According to LDA on r²SCAN geometries, the extrinsic stacking fault (ESF) on (111) in gallium antimonide (F-43m) has a change in electron potential energy across the fault in the direction of the cation face of -0.019 eV.
According to PBEsol on r²SCAN geometries, the inclusion of four hexagonally stacked layers on (111) in ZnS (F-43m) (both faces together) has a change in electron potential energy across the fault in the direction of the cation face of 0.033 eV.
At the LDA on r²SCAN geometries level, the 3-layer microtwin on (111) in aluminium phosphide (F-43m) (both faces together) shows a change in electron potential energy across the fault in the direction of the cation face of 0.060 eV.
At the PBEsol on r²SCAN geometries level, the deformation-type intrinsic stacking fault (I2) on (0001) in indium(III) nitride (P6<sub>3</sub>mc) (under 3% compressive strain along the plane's normal, counting the work against that constant stress) shows a change in electron potential energy across the fault in the direction of the cation face of -0.232 eV.
According to PBEsol on r²SCAN geometries, the I2 stacking fault on (0001) in InAs (P63mc) has a change in electron potential energy across the fault in the direction of the cation face of -0.015 eV.
According to HSE06 on r²SCAN geometries, the deformation-type intrinsic stacking fault (I2) on (0001) in cadmium sulphide (P6<sub>3</sub>mc) (under 3% tensile strain along the plane's normal, counting the work against that constant stress) has a change in electron potential energy across the fault in the direction of the cation face of -0.060 eV.
At the LDA on r²SCAN geometries level, the deformation-type intrinsic stacking fault (I2) on (0001) in cadmium selenide (P6<sub>3</sub>mc) shows a change in electron potential energy across the fault in the direction of the cation face of -0.038 eV.
According to PBEsol on r²SCAN geometries, the (0001) I1 intrinsic stacking fault in aluminum nitride (P6<sub>3</sub>mc) (under 3% tensile strain along the plane's normal, counting the work against that constant stress) has a change in electron potential energy across the fault in the direction of the cation face of -0.198 eV.